DFT results

[HSE06] double perovskite tricalcium tellurate: net magnetic moment μ = 0.0 Bohr magnetons per atom
[r2SCAN] YC (C2/m) (remark: the magnetic order is undecided): net magnetic moment μ = 0.1 Bohr magnetons per atom
[r2SCAN] Ca4MgCu (F-43m): formation energy per atom = -0.1 eV/atom
[r2SCAN] Fe2Pd6Cu (Fmmm): net magnetic moment μ = 1.0 Bohr magnetons per atom